RbAu3Si (space group R3m), +0.5% biaxial strain in the (11-20) plane by DFT-HSE06 => lowest optical phonon frequency at Γ (imaginary shown as negative) 43.13 cm^-1
Cd$_{5}$STe$_{4}$ (space group I-4), under +2.25% shear between [001] and [110] by DFT-r2SCAN => lowest optical phonon frequency at Γ (imaginary shown as negative) 41.31 cm^-1
NbRu$_{3}$B (space group Pm-3m) by HISS+SOC => lowest optical phonon frequency at Γ (imaginary shown as negative) 75.64 cm^-1
SrTiNb$_{2}$O$_{8}$ (space group C2/m) by SevenNet-0 (machine-learned potential) => lowest optical phonon frequency at Γ (imaginary shown as negative) 64.69 cm^-1
TaIr (space group P4/mmm), +1.5% [100] uniaxial strain, lateral dimensions fixed by DFT-r2SCAN => lowest optical phonon frequency at Γ (imaginary shown as negative) 118.4 cm^-1
LaYCu$_{2}$Al$_{6}$ (space group Amm2), lattice parameters set to LaYCu$_{2}$In$_{6}$ values by DFT-r2SCAN => lowest optical phonon frequency at Γ (imaginary shown as negative) 46.48 cm^-1
CdZn$_{4}$Se$_{4}$Te (space group R3m), biaxially strained by +1.6% in the (11-20) plane, cell otherwise fixed by Stillinger-Weber (force field) => lowest optical phonon frequency at Γ (imaginary shown as negative) 38.52 cm^-1
Ba$_{2}$ZnPb (space group Fm-3m) by DFT-PBEsol => lowest optical phonon frequency at Γ (imaginary shown as negative) 55.01 cm^-1
Al6As5Sb (space group C222), at 2 GPa by DFT-r2SCAN => lowest optical phonon frequency at Γ (imaginary shown as negative) 83.32 cm^-1, average κ$_{L}$ at room temperature 53.02 W/(m·K), lattice thermal conductivity (κ$_{xx}$ + κ$_{yy}$ + κ$_{zz}$)/3 at room temperature with one isotope per element 53.60 W/(m·K)
CaPd2P4 (space group I4/mmm) by DFT-PBEsol => lowest optical phonon frequency at Γ (imaginary shown as negative) 63.47 cm^-1
Zn$_{4}$S$_{3}$Te (space group Amm2) by DFT-r2SCAN => lowest optical phonon frequency at Γ (imaginary shown as negative) 51.84 cm^-1
Ga$_{2}$AlN$_{3}$ (space group P3m1), under uniaxial strain of -1.5% in the [0001] direction by DFT-r2SCAN => lowest optical phonon frequency at Γ (imaginary shown as negative) 127.7 cm^-1, average κ$_{L}$ at room temperature 145.7 W/(m·K), κ$_{ph}$(300 K) perpendicular to the c axis 162.7 W/(m·K), phonon thermal conductivity along the c-axis at room temperature 111.7 W/(m·K), lattice thermal conductivity (κ$_{xx}$ + κ$_{yy}$ + κ$_{zz}$)/3 at room temperature with one isotope per element 163.2 W/(m·K)
MgO (space group Fm-3m), +3% shear strain between [001] and [110] by DFT-r2SCAN => lowest optical phonon frequency at Γ (imaginary shown as negative) 397.2 cm^-1, average high-frequency dielectric constant 3.000, n$_{∞}$ (orientational average) 1.732 [experimental value: unstrained MgO (Fm-3m): refractive index 1.736 (visible spectrum); unstrained MgO (rocksalt, Fm-3m): electronic permittivity 2.94]
chalcopyrite ZnSnAs$_{2}$ (space group I-42d), (001)-plane biaxial strain: -0.5% by DFT-HSE06 => lowest optical phonon frequency at Γ (imaginary shown as negative) 65.90 cm^-1
Pb$_{3}$Ge$_{4}$ (space group R-3m) by PET-OMAD-S (machine-learned potential) (remark: metallic, and in good metals electrons carry most of the heat; the lattice part leaves out scattering by electrons, so may be too high) => lowest optical phonon frequency at Γ (imaginary shown as negative) 15.27 cm^-1, average κ$_{L}$ at room temperature 4.094 W/(m·K), κ$_{ph}$(300 K) perpendicular to the c axis 4.494 W/(m·K), phonon thermal conductivity along the c-axis at room temperature 3.292 W/(m·K), lattice thermal conductivity (κ$_{xx}$ + κ$_{yy}$ + κ$_{zz}$)/3 at room temperature with one isotope per element 4.150 W/(m·K)
RhGaS (space group Pmn2$_{1}$), +2% [010] uniaxial strain, lateral dimensions fixed by DFT-r2SCAN => lowest optical phonon frequency at Γ (imaginary shown as negative) 83.85 cm^-1
PtPbF6 (space group R-3), on the lattice of PdPbF6 by DFT-r2SCAN => lowest optical phonon frequency at Γ (imaginary shown as negative) 80.66 cm^-1, average high-frequency dielectric constant 3.082, n$_{∞}$ (orientational average) 1.756
Hf2InGa (space group Amm2) by DFT-PBEsol => lowest optical phonon frequency at Γ (imaginary shown as negative) 69.91 cm^-1, λ$_{e}$-ph 0.546, 300 K electron mean free path 3.988 nm
Hf$_{2}$Zr$_{2}$C (space group P-3m1) by HSE12s => lowest optical phonon frequency at Γ (imaginary shown as negative) 59.13 cm^-1
K$_{3}$MgZnBiO$_{6}$ (space group C2) by DFT-r2SCAN => lowest optical phonon frequency at Γ (imaginary shown as negative) 106.1 cm^-1
Cd$_{3}$HgSeTe$_{3}$ (space group R3m) by Stillinger-Weber (force field) => lowest optical phonon frequency at Γ (imaginary shown as negative) 33.11 cm^-1
CdAs$_{2}$ (space group I4$_{1}$22), (110)-plane biaxial strain: -1.5% by DFT-HSE06 => lowest optical phonon frequency at Γ (imaginary shown as negative) 51.86 cm^-1
Sr$_{2}$CaIn$_{3}$Bi$_{6}$ (space group C2/m) by DFT-PBEsol => lowest optical phonon frequency at Γ (imaginary shown as negative) 28.96 cm^-1
ScGe2SbSeS4 (space group Cm) by DFT-PBEsol => lowest optical phonon frequency at Γ (imaginary shown as negative) -64.05 cm^-1